First-principles data

r²SCAN run on rhombohedral Ge2Ni3S2 (R-3m) finished: calculated band gap Eg = 0.00 eV
r²SCAN+rVV10 run on triclinic Cl6HKRh (P1) finished: calculated band gap Eg = 0.36 eV
HSE run on cubic antiperovskite AsCa3N finished: calculated band gap Eg = 1.50 eV
HSE run on rhombohedral B6Ba7MnO18 (R-3) finished: calculated band gap Eg = 3.01 eV
HSE run on C12H24CoN18O10 (P-1) finished: calculated band gap Eg = 3.67 eV
r²SCAN run on monoclinic AgAu8Zn2 (C2/m) finished: calculated band gap Eg = 0.00 eV
HSE run on triclinic CoFe2MgO24P6Ti3 (P1) finished: calculated band gap Eg = 1.55 eV
HSE run on tetragonal H5NiSr2 (I4mm) finished: calculated band gap Eg = 0.94 eV
HSE run on C14H6Cl2CuN2O8 (P-1) finished: calculated band gap Eg = 3.56 eV
HSE run on tetragonal Br2ErO2Y (P4mm) (remark: 4f levels left out) finished: calculated band gap Eg = 5.58 eV
r²SCAN run on orthorhombic MnNb2Rh3 (Cmmm) finished: calculated band gap Eg = 0.00 eV
HSE run on hexagonal AgAuBi2Sr2 (P-6m2) finished: calculated band gap Eg = 0.00 eV
HSE run on trigonal Ca3EuI2N2 (P3m1) finished: calculated band gap Eg = 1.66 eV
HSE run on monoclinic Cl6InSc (C2) finished: calculated band gap Eg = 4.83 eV
HSE run on Zr4O5N2 (P1) finished: calculated band gap Eg = 3.76 eV
HSE run on RbAgF4 (I4/mcm) finished: calculated band gap Eg = 4.00 eV